Calculated properties

wurtzite AlN (P6₃mc), (10-10) surface plane, thickness t = 16.2 Å by RPBE → computed smallest direct gap 2.885 eV [measured: bulk AlN (wurtzite, P63mc): band gap = 6.2 eV (298 K)]
Al₃P₂As (Imm2) by PET-OMat-S (machine-learned potential) (remark: without LO-TO splitting) → ω_max(Γ) 424 cm^-1